| Crystal | Space group | Case | Method | Electron work function [eV] |
|---|---|---|---|---|
| orthorhombic Mn₂C (011) surface | Pnnm | - | DFT-PBEsol | 4.43 |
| ThCr2Si2-type SrCo2Si2 | I4/mmm | (105) surface, no spin | DFT (r2SCAN) | 2.93 |
| MnRhSi | Pnma | (100) surface | DFT (r2SCAN) | 3.92 |
| orthorhombic Ni₃Ga₂As (120) surface | Pnma | non-spin-polarized | DFT (r2SCAN) | 4.69 |
| trigonal MnCr₂VTe₆ (21̄1̄2) surface | P3̄1m | - | DFT (r2SCAN) | 4.94 |
| FeSi | C2/m | (401) surface | DFT (r2SCAN) | 4.20 |
| orthorhombic Zr₄V₃CrAs₄ (111) surface | Pmmm | - | DFT (r2SCAN) | 3.75 |
| Ti5Fe6Ga | Cmmm | (011) surface, no spin | DFT (r2SCAN) | 3.74 |